Calculated properties

| Compound | System | Functional | Remark | Energy barrier for moving the defect-free domain wall over the same wall area [eV] |
|---|---|---|---|---|
| Gd on the Hf sublattice paired with a missing O atom at the 180° ferroelectric domain wall on (100) in polar orthorhombic (Pca2₁) Hf0.5Zr0.5O2 | tetragonal pattern reversed, polar layers in register, cation planes ordered alternately along c, charge +1, pair at (0, 0, 0) and (0.25, -0.25, 0.25) (non-polar parent cell), 3-fold O site, 1 defect per 51 Å² of wall, wall migration in which O crosses the cation plane | LDA on r²SCAN+rVV10 geometries | not checked against measurements | 0.138 |
| vacancy of O at the head-to-tail 90° domain wall on (011) in polar orthorhombic (Pca21) Hf0.5Zr0.5O2 | a twin that exchanges b and c, by the operation (a,c,b), cations ordered in planes that alternate along a, charge 0, defect at (0.25, 0.75, 0.75) of the non-polar parent's cell, 3-fold O site, one defect per 75 Å² of wall, wall moving with oxygen staying in its cation tetrahedron | r²SCAN+rVV10 | not checked against measurements | 0.067 |